First-principles data

V$_5$BGe$_3$ (P6$_3$/mcm), gallium on the boron site (Ga$_{B}$), 1 out of 4 by HSE => density of states within about 0.4 eV of the Fermi level 0.464 states/eV per atom
In$_4$N$_3$As (P3m1), (11$\bar{2}$0) face, 5.5 Å thick layer by GGA-PBEsol => ionization potential 5.0 eV
Fe4PdNi7 (P-1), neutral Fe vacancy (next to 3 Fe and 9 Ni), 24-atom cell by HSE => density of states within about 0.4 eV of the Fermi level 0.297 states/eV per atom, spin polarisation near the Fermi level -29.27 %, net spin moment of the cell 34.47 μB, largest spin moment on one atom 3.409 μB
Ti$_6$NO (P$\bar{3}$1c) by SevenNet-l3i5 (machine-learned potential) => elastic constant C44 65.26 GPa, Poisson's ratio (Hill average) 0.306, longitudinal speed of sound in a polycrystal 7.023 km/s, transverse speed of sound in a polycrystal 3.713 km/s, elastic Debye temperature 513.9 K